crystal & symmetry & system & theory & mean distance to the nearest neighbour [Å] & mean distance from the Co site to its 12 nearest neighbours [Å] \\
\hline
Fe4Co3Mn & No. 47 & on the lattice of Fe4Pt3Mn & PBEsol & 2.602 & 2.640 \\